Calculated properties

When CdMgZn4Te6 [Cm] is calculated with SevenNet-l3i5+D3(BJ) (machine-learned potential), the volume is 30.2 Å³/atom.
When B82-Zr2Al [P63/mmc] is calculated with rev-vdW-DF2, the volume is 20.6 Å³/atom.